Calculated properties

DFT-r2SCAN run on ZrSi2-type titanium digermanide, (131) face, terminated by TiGe over 2 Ge finished: γ_surf = 1.11 J/m2
DD-RSH-CAM run on Cd2MgTe3 [#9], Li substituting for Mg (remark: further charges may be stable) finished: ε(+/−) − E_v = 0.37 eV, E_c − ε(+/−) = 2.27 eV